With r2SCAN+D4, we obtain for the neutral La vacancy (VLa) in LaCuO3 (P2_1/c) (40-atom cell, from the pure elements) a formation enthalpy of 13.03 eV.
With GGA-PBEsol, we obtain for Ir substituting for Os in UOs3B2 (P6/mmm) (5.56% Ir) a DOS near E_F (about ±0.4 eV) of 0.779 states/eV per atom, a degree of spin polarisation around E_F of 24.99 %, a total magnetization of the cell of 6.947 μB and a max. atomic spin moment m_s of 1.158 μB.
Calculations on an atomically thin sheet of ZrMoTe4 (Cm) (1 layer) with r²SCAN (remark: doubtful: it includes the strain energy of another functional's geometry) yield a heat of formation of -0.51 eV per atom.
With HSE, we obtain for Sr substituting for Ba (SrBa) (site 2 of 2) in Ba2NiP (R3m) (1 in 14) a DOS near E_F (about ±0.4 eV) of 0.364 states/eV per atom.
With GAM, we obtain for N substituting for O (NO) (site 1 of 6) in 9M-BaIrO3 (1 in 18) a DOS near E_F (about ±0.4 eV) of 0.467 states/eV per atom, a degree of spin polarisation around E_F of -8.53 %, a total magnetization of the cell of 0.653 μB and a max. atomic spin moment m_s of 0.372 μB.
With HSE03, we obtain for B2 TiRu (Pm-3m) a DOS near E_F (about ±0.4 eV) of 0.185 states/eV per atom.
With MACE-MPA-0 (machine-learned potential), we obtain for Si substituting for Al (SiAl) in Y3AlN (Pm-3m) (1 in 8) a substitution energy of 0.07 eV.
Calculations on the neutral Te vacancy (VTe) (site 3 of 3) in Sc5AsTe5 (C2/m) (33-atom cell) with HSE yield a DOS near E_F (about ±0.4 eV) of 0.369 states/eV per atom.
Calculations on a VCo5(010) slab (Cmmm) (10.5 Å film) with r²SCAN (remark: doubtful) yield a work function Φ of 4.25 eV.
Calculations on BaBe2N2 (I4/mcm) with HSE yield a computed band gap of 2.34 eV.
With DFT-LDA, we obtain for the (110) surface of NaCdAs (F-43m) (18.4 Å film) an IP of 3.65 eV.
Calculations on a FePt2(001) slab (I4/mmm) (5.7 Å film) with r²SCAN yield a specific surface energy of 1.56 J m-2.